formula, case, method, remark, result
the reaction CH3CH* → CH2CH* + H* on Ru(10-15), -, r2SCAN+rVV10//rev-vdW-DF2, the same calculation in rev-vdW-DF2 missed its lab check, activation barrier from the adsorbed reactant 0.22 eV
reaction Rh(acac)(cod)* → Rh(CH3C(O)CHC(CH2)O)(cod)* + H* on Rh(111) precovered with 1.3 acac per nm², "1.57 nm² cell, acac: acetylacetonate, cod: 1,5-cyclooctadiene", optB88-vdW//rev-vdW-DF2, the same calculation in rev-vdW-DF2 missed its lab check on clean surfaces' barriers, "activation barrier from the adsorbed reactant 0.59 eV; energy of the transition state less that on the clean surface, both relative to the gas 0.25 eV"
the reaction C2H5* → CH3CH* + H* on Cu(111), -, optB88-vdW//rev-vdW-DF2, the same calculation in rev-vdW-DF2 missed its lab check, activation barrier from the adsorbed reactant 1.21 eV
"Ti(CH3CH(CH2)CH3)Cl3(ad) → Ti(CH3C(CH2)CH3)Cl3(ad) + H(ad) (Al3Ti(110) slab, Al termination)", -, RPBE//rev-vdW-DF2, further bonds break past the saddle, activation barrier from the adsorbed reactant 0.74 eV
reaction Mo(CH2CHCH2)Cp(CO)2* → Mo(CH2CHCH2)(CO)2* + (Cp)* on Mo(110) precovered with 1.7 (Cp) per nm², 1.75 nm² of surface per periodic cell, optB88-vdW//rev-vdW-DF2, "the same calculation in rev-vdW-DF2 missed its lab check on clean surfaces' barriers; an adsorbed state may be short-lived; a lower path may have been missed; only an estimate, as no saddle converged; DFT didn't follow the whole path", activation barrier from the adsorbed reactant 2.58 eV
bond-breaking step that turns adsorbed AlF2 into adsorbed AlF plus fluorine adatom on Al/Co-terminated CoAl(110), -, RPBE//rev-vdW-DF2, -, activation barrier from the adsorbed reactant 0.69 eV
bond-breaking step that turns adsorbed CHCHCCH into adsorbed CHCHCC plus hydrogen adatom on Co/Si-terminated CoSi2(110), -, RPBE//rev-vdW-DF2, -, activation barrier from the adsorbed reactant 1.82 eV
"decomposition IrF5* → IrF4* + F* over Si-terminated IrSi(011), indexed with b < a < c", -, optB88-vdW//rev-vdW-DF2, the same calculation in rev-vdW-DF2 missed its lab check, activation barrier from the adsorbed reactant 0.17 eV
bond-breaking step that turns adsorbed SiI3 into adsorbed SiI2 plus iodine adatom on Ni/Si-terminated NiSi(111), -, optB88-vdW//rev-vdW-DF2, the same calculation in rev-vdW-DF2 missed its lab check, activation barrier from the adsorbed reactant 0.03 eV
CH3N(CH2)CH2CHN(CH2)CH3* dissociation into CH3NCH2CHN(CH2)CH3* and CH2* on the Co/Si-terminated CoSi(100) surface, -, r2SCAN+rVV10//rev-vdW-DF2, the same calculation in rev-vdW-DF2 missed its lab check; the slab's lower magnetic state isn't used, activation barrier from the adsorbed reactant 1.20 eV
reaction Ta(cyclo[CCHCHCHCH])(Cp)* → Ta(Cp)* + cyclo[CCHCHCHCH]* on Si-terminated TaSi2(10-12), -, optB88-vdW//rev-vdW-DF2, the same calculation in rev-vdW-DF2 missed its lab check, activation barrier from the adsorbed reactant 0.81 eV
surface reaction CCHCHO_ads → CCHCO_ads + H_ads on single-crystal Co(0001), -, rev-vdW-DF2, this method missed its lab check, activation barrier from the adsorbed reactant 0.48 eV
SiCl2I* → SiCl2* + I* on Si-terminated TiSi(210) (b < c < a), -, optB88-vdW//rev-vdW-DF2, the same calculation in rev-vdW-DF2 missed its lab check, activation barrier from the adsorbed reactant 0.04 eV
the reaction Si3H8* → SiH3SiH2SiH2* + H* on Si-terminated tetragonal MoSi2(112) precovered with 16.9 Si per nm², 1.24 nm² cell, r2SCAN+rVV10//rev-vdW-DF2, the same calculation in rev-vdW-DF2 missed its lab check on clean surfaces' barriers; the surface itself rearranges; the layer rearranges into a lower form than its reference; the layer has a lower arrangement that the search missed; counts from the reactant's rearranged layer, activation barrier from the adsorbed reactant 0.54 eV; reverse activation barrier from the separately adsorbed products 2.06 eV
the reaction Ir(acac)3* → Ir(acac)2* + acac* on Ir(111) precovered with 1.2 acac per nm², "1.61 nm² cell, acac: acetylacetonate", rev-vdW-DF2, "this method missed its lab check on clean surfaces' barriers; the barrier may be far too high, as the path may not begin at the reactant's lowest pose; DFT didn't follow the whole path", activation barrier from the adsorbed reactant 1.32 eV
the reaction SiH3N(C(CH3)(NCH3))(CH3)* → Me-amd* + SiH3* on Ni-terminated δ-Ni2Si(100) (axes b < a < c), "Me-amd: N,N'-dimethylacetamidinate", RPBE//rev-vdW-DF2, "it probably has a faster way to split; only an estimate, as no saddle converged", activation barrier from the adsorbed reactant 0.87 eV; energy of the transition state relative to the gas-phase reactant -0.59 eV
"loss of one F atom from adsorbed SiFI3 to the surface, forming SiI3* and F*, on Si-terminated TiSi2 (C54) (111)", -, optB88-vdW//rev-vdW-DF2, "the same calculation in rev-vdW-DF2 missed its lab check; the path may rise further; only an estimate, as no saddle converged; further bonds break past the saddle", activation barrier from the adsorbed reactant 0.31 eV; energy of the transition state relative to the gas-phase reactant -0.44 eV
*AlClI2 → *AlClI + *I on theta-CuAl2(001) (Al-terminated), -, RPBE//rev-vdW-DF2, -, activation barrier from the adsorbed reactant 0.20 eV; energy of the transition state relative to the gas-phase reactant -1.09 eV
"H transfer to the surface, AlH3(N(CH3)3)* → AlH2(N(CH3)3)* + H*, on Al-terminated Al3Ta(110)", -, optB88-vdW//rev-vdW-DF2, the same calculation in rev-vdW-DF2 missed its lab check; the saddle is mainly another motion than the bond's breaking; the top lies below the separated reactants or products, activation barrier from the adsorbed reactant 0.13 eV; energy of the transition state relative to the gas-phase reactant -1.40 eV
decomposition of surface-bound SiHCH3 to CH3* and SiH* on Ru/Si-terminated CsCl-type RuSi (110), -, RPBE//rev-vdW-DF2, -, activation barrier from the adsorbed reactant 1.13 eV
reaction Ta(N(CH3)2)2* → Ta(CH3NCH2)(N(CH3)2)* + H* on N-terminated ε-TaN(10-11), -, rev-vdW-DF2, "this method missed its lab check; the barrier may be too low, as DFT didn't follow the whole path", activation barrier from the adsorbed reactant 0.44 eV
the reaction SiCl3N(CH3)2* → SiCl2N(CH3)2* + Cl* on Si-terminated ZrSi2(021) (axes c < a < b), -, r2SCAN+rVV10//rev-vdW-DF2, the same calculation in rev-vdW-DF2 missed its lab check, activation barrier from the adsorbed reactant 0.51 eV; energy of the transition state relative to the gas-phase reactant -0.18 eV
SiBrCH3(ads) → CH3(ads) + SiBr(ads) on NbSi2(10-12) with Si termination, -, rev-vdW-DF2, this method missed its lab check, activation barrier from the adsorbed reactant 1.10 eV
bond-breaking step that turns adsorbed Al(C2H5)F2 into adsorbed Al(C2H5)F plus fluorine adatom on Al/Ni-terminated NiAl(110), -, RPBE//rev-vdW-DF2, -, activation barrier from the adsorbed reactant 0.66 eV; energy of the transition state relative to the gas-phase reactant -0.31 eV